Within GLLB-SC, the (11-20) facet of Al2 As1 P1 (P3m1) (thickness t = 7.9 Å) is found to have a calculated smallest direct gap of 3.117 eV.
As4 Cd1 Ge2 Mg1 (I-4) was studied in DFT-PBEsol (remark: doubtful: the gap is so narrow that the bands may be inverted), where its electron effective mass equals 0.03 m_e.
Within DFT-PBE, the (010) surface of HfZr2CN2 (Imm2) (9.1 Å film) is found to have a density of states within about 0.2 eV of the Fermi level of 0.215 states/eV per atom.
A neutral In-on-Te antisite (In<sub>Te</sub>) (next to 3 Ga) in a sheet of Ga1 In1 Te2 (supercell size: 36 atoms, reference: pure elements) was studied in DFT-PBEsol, where its formation energy equals 2.0 eV.